monoclinic SnGeSi14 (space group Cm) | DFT-PBEsol | energy relative to the composition-weighted average of GeSi7 and SnSi7 in their Pm forms 3.284 meV/atom